Calculated properties

## (001)-oriented BaCa$_2$Sn surface (space group Cmcm), d$_{slab}$ = 4.5 Å
r²SCAN+SOC results
work function: 2.35 eV

## (100)-oriented ScZrTaO$_6$ surface (space group P4$_2$nm), d$_{slab}$ = 7.2 Å
r2SCAN results
ionization energy: 7.90 eV

## (11$\bar{2}$0)-oriented CoNi$_3$Cu$_2$ surface (space group P3m1), d$_{slab}$ = 7.4 Å
BEEF-vdW results
net magnetization: 0.58 μB per atom

## (010)-oriented HfZr$_4$CN$_4$ surface (space group Imm2), d$_{slab}$ = 9.1 Å
r²SCAN+SOC results
work function: 2.19 eV